MgSnPBi (No. 24) | DFT (r2SCAN) (remark: doubtful: the gap is so narrow that the bands may be inverted) | hole mass (harmonic mean over directions): 0.085 m_e
Mg6TeS5 (No. 6) | EV93 | hole mass (harmonic mean over directions): 0.646 m_e